Computed values

PdGeF6 [R-3], (01-12) surface, top layer F, then 2 F by r²SCAN → local magnetic moment of the topmost Pd atoms 1.42 Bohr magnetons
NiO (nickel oxide) [Fm-3m], (210) surface, top layer NiO, then NiO by r2SCAN+U → local magnetic moment of the topmost Ni atoms 1.59 Bohr magnetons
Ag2CrTe4 [Imma], (010) surface, ending in half a plane of Ag over Te by r2SCAN+rVV10 → local magnetic moment of the topmost Cr atoms 3.09 Bohr magnetons
zircon-type yttrium chromate(V), (110) surface, top layer 2 O, then YCr by r²SCAN → local magnetic moment of the topmost Cr atoms 0.39 Bohr magnetons
Sr2BiIrO6 [P2_1/c], (010) surface, top layer O, then O and Sr by r²SCAN → local magnetic moment of the topmost Ir atoms 0.69 Bohr magnetons
Rb2MnCl4 (rubidium tetrachloromanganate(II)) [I4/mmm], (101) surface, top layer half a layer of Cl, then Rb by r2SCAN+U+rVV10 → local magnetic moment of the topmost Mn atoms 4.40 Bohr magnetons
GdLuO3 [Pnma], (001) surface, ending in 2 O over O by r²SCAN → local magnetic moment of the topmost Gd atoms 6.82 Bohr magnetons
Cr3Pt [Pm-3n], (100) surface, top layer half a layer of Cr, then Cr2Pt by r²SCAN → local magnetic moment of the topmost Cr atoms 3.53 Bohr magnetons